compound, case, functional, remark, result
α-cristobalite SiO2(101) with 4.9 single silanols per nm², "reaction Y-O-H* + SiCl4 → Y-O-SiCl3* + HCl (next cycle's ligand exchange; following O-H* + YCp3 → O-Y(C5H5)2* + CpH and then O-Y(C5H5)2* + H2O → O-Y(C5H5)(OH)* + CpH and then O-Y(C5H5)(OH)* + H2O → O-Y(OH)2* + CpH; the grafted Y is bonded to three O and one OH of the surface), 1.63 nm² cell", r²SCAN+rVV10, "this method missed its lab check on barriers; a barrierless path may exist; a higher saddle may lie on the way; a surface group had already gained or lost an atom, unlike in the equation; the starting fragment isn't quite the equation's", "E_act (adsorbed reactants → TS) 0.65 eV; saddle-point energy relative to the reactant asymptote -0.47 eV; backward barrier from an intermediate 1.36 eV; overall kinetic barrier (largest E_later − E_earlier over all pairs of states, counting desorption) 0.74 eV"
H-covered Ge(001)-2×1, "reaction Si2H6(g) + H* → Si2H5* + H2(g) (exchange with a surface group; the molecule's Si atom gives one of its own H atoms to the leaving group, and takes the surface's) at a surface Ge atom, 2.56 nm² cell", HSE06-D3(BJ)//r²SCAN+rVV10, not checked against measurements, barrier height referenced to the adsorbed state 2.26 eV; ΔE_TS with reactants at infinite separation as reference 1.70 eV; reverse activation barrier measured from the adsorbed final state 2.41 eV; overall kinetic barrier for reaction and desorption (largest cumulative climb between any state and a later one) 2.26 eV